Calculated properties

[r2SCAN] silicon atom in place of scandium at the Σ5 [001](210) symmetric tilt grain boundary in L12 Al3Sc, one solute atom per 1.12 nm² (remark: not checked against measurements; the solute relaxes over 1 Å off that site): segregation energy from a substitutional site in bulk Al3Sc (negative if bound) (most stable site) = -1.31 eV